Computed values

With HSE, we obtain for Rb$_{2}$CaCdF$_{6}$ (space group Fm$\bar{3}$m) a calculated largest gap near E$_F$ of 7.225 eV and a calculated gap between the highest occupied and lowest unoccupied levels of 7.225 eV. Calculations on the Al$_2$InSb$_3$ (0 1 0) surface (space group Imm2) (film thickness 6.7 Å) with LDA (remark: doubtful: the gap is so narrow that the bands may be crossed or inverted) yield a calculated E$_{gap}$ of 0.07 eV. Calculations on the point defect As$_{\mathrm{Te}}$ (next to 1 Be and 3 Zn) in ordered BeHg$_{0.5}$Zn$_{0.5}$Te$_2$ (space group P3m1) (1 out of 16) with SevenNet-0 (machine-learned potential) yield a substitution energy E$_{sub}$ of 0.61 eV. With HSE, we obtain for a neutral Fe vacancy (site 1 of 3) in Fe7B3 (space group P63mc) (40-atom cell, Fe-rich) (remark: doubtful: it includes the strain energy of another functional's geometry) an E$_{form}$ of 2.75 eV. Calculations on the ZnRh$_5$ (1 0 1) surface (space group P4/mmm) (film thickness 13.1 Å) with HSE (remark: doubtful: it includes the strain energy of another functional's geometry) yield a surface energy per unit area of 2.33 J m-2. Calculations on the FeRuSrO$_6$ (11-20) surface (space group P312) (film thickness 7.6 Å) with HLE17 yield a magnetization M of 0.37 μ_B/atom. With rev-vdW-DF2, we obtain for NbCaSi$_2$O$_7$ (space group C2) a density of states N(E) averaged over approximately E$_F$ ± 0.4 eV of 0.573 states/eV per atom. Calculations on TiW5AlCu (space group Pmm2) with optB88-vdW yield a density of states N(E) averaged over approximately E$_F$ ± 0.4 eV of 0.896 states/eV per atom. With r²SCAN, we obtain for the neutral point defect V$_{\mathrm{Ni}}$ in InAuNi$_4$ (space group F-43m) (24-site supercell, all Δμ = 0 relative to the elemental phases) (remark: doubtful) an E$_{form}$ of 0.38 eV. Calculations on the In$_5$TiSc$_4$ (1 1 0) surface (space group P4/mmm) (film thickness 4.4 Å) with GGA-PBEsol yield a density of states N(E) averaged over approximately E$_F$ ± 0.2 eV of 0.918 states/eV per atom, a spin polarisation of the electronic states near the Fermi level of 10.77 % and a largest local magnetic moment (spin contribution) of 0.935 Bohr magnetons. Calculations on InZnPtBa (space group R3m) with HISS+SOC yield a calculated E$_{gap}$ of 0.00 eV. Calculations on the Co$_9$MoTa$_2$ (0001) surface (space group P-3m1) (film thickness 12.4 Å) with r²SCAN+rVV10 yield a calculated E$_{gap}$ of 0.00 eV. With LDA, we obtain for the point defect Bi$_{\mathrm{Sb}}$ (4-fold site) in Cu$_2$LaSb$_2$ (space group Cmme) (1 out of 12) (remark: doubtful: it includes the strain energy of another functional's geometry) a substitution energy E$_{sub}$ of 0.44 eV. Calculations on the point defect Li$_{\mathrm{As}}$ (4-fold site) in Cd$_2$GeAs$_4$ (space group Pnma) (1 out of 16) with optPBE-vdW (remark: doubtful: it includes the strain energy of another functional's geometry) yield a substitution energy E$_{sub}$ of 0.34 eV. With GGA-PBEsol, we obtain for the point defect Sb$_{\mathrm{Se}}$ in AgMgSe$_2$O$_6$ (space group C2/m) (1 out of 6) (remark: doubtful: the average over energy may be far from the value at the Fermi level itself, and can even change the other way) a density of states N(E) averaged over approximately E$_F$ ± 0.4 eV of 0.289 states/eV per atom. Calculations on the MgBaO$_2$ (1 0 0) surface (space group P4/nmm) (film thickness 9.8 Å) with rigid-ion Morse (force field) yield a surface energy per unit area of 1.05 J m-2. Calculations on a neutral Mg vacancy (next to 3 Ga and 6 Mg) in BaMg3Ga2 (space group P-1) (36-atom cell) with HSE yield a density of states N(E) averaged over approximately E$_F$ ± 0.4 eV of 0.442 states/eV per atom. Calculations on Cl substituting for S (4-fold site) in NaAsS2 (space group Cc) (1 in 16) with GGA-PBEsol (remark: doubtful: the moment doesn't fit the electron count, so bands are partly filled on this k-mesh) yield a M$_{tot}$ per cell of 0.777 Bohr magnetons and a largest local magnetic moment (spin contribution) of 0.188 Bohr magnetons. Calculations on a sheet of In$_2$Zn$_2$S$_5$ (space group R3m) (layer count 1) with r²SCAN+SOC (remark: doubtful: it includes the strain energy of another functional's geometry) yield a formation energy from the elements of -0.75 eV atom⁻¹. Calculations on Ta$_2$Ba$_2$O$_7$ (space group Cmcm) with HSE yield a calculated largest gap near E$_F$ of 4.399 eV and a calculated gap between the highest occupied and lowest unoccupied levels of 4.399 eV. With r²SCAN, we obtain for the Ir$_8$Mo (1 0 0) surface (space group I4/mmm) (film thickness 4.1 Å) a surface energy per unit area of 3.11 J m-2. With HSE, we obtain for FeFr$_3$F$_6$ (space group Fm-3m) a magnetization M of 0.50 μ_B/atom. Calculations on Mn$_3$TiLa$_2$B$_4$ (space group C222) with MACE-MPA-0 (machine-learned potential) yield a bulk modulus K of 94 GPa. Calculations on the FeZrSb (11-20) surface (space group P6$_3$mc) (film thickness 8.6 Å) with r²SCAN (remark: doubtful) yield a workfunction of 3.97 eV. Calculations on the point defect Ti$_{\mathrm{Al}}$ in Al$_2$MgO$_4$ spinel (space group Fd-3m) (1 out of 16) with r²SCAN yield a M$_{tot}$ per cell of 1 Bohr magnetons and a largest local magnetic moment (spin contribution) of 0.763 Bohr magnetons. With HSE, we obtain for GaCd$_2$NaO$_4$ (space group I-42m) a calculated largest gap near E$_F$ of 2.456 eV and a calculated gap between the highest occupied and lowest unoccupied levels of 2.456 eV. With HSE, we obtain for the point defect Pb$_{\mathrm{Si}}$ (next to 4 Ge) in Sn$_3$Ge$_8$Si$_3$ (space group P1) (1 out of 6) a substitution energy E$_{sub}$ of 0.54 eV. Calculations on the point defect Sn$_{\mathrm{Bi}}$ in BiScK$_2$Te$_4$ (space group P2/m) (1 out of 4) with DD-RSH-CAM (remark: doubtful) yield a M$_{tot}$ per cell of 1 Bohr magnetons. Calculations on Se substituting for F (next to 8 F and 4 La) in LaF3 (space group P-3c1) (1 in 18) with r²SCAN yield a M$_{tot}$ per cell of 1 Bohr magnetons and a largest local magnetic moment (spin contribution) of 0.612 Bohr magnetons. Calculations on a neutral Ti-on-Co antisite (site 2 of 3) in Ti2WCo9 (space group R3m) (36-atom cell, from the pure elements) with HSE (remark: doubtful: it includes the strain energy of another functional's geometry) yield an E$_{form}$ of -0.94 eV. Calculations on the neutral point defect V$_{\mathrm{Tl}}$ in Tl$_3$AsSe$_3$ (space group R3m) (28-site supercell, all Δμ = 0 relative to the elemental phases) with rev-vdW-DF2 (remark: doubtful: it includes the strain energy of another functional's geometry) yield an E$_{form}$ of 1.49 eV. Calculations on IrRb$_4$O$_4$ (space group C2/m) with LDA (remark: doubtful: it includes the strain energy of another functional's geometry) yield a formation energy from the elements of -1.50 eV atom⁻¹.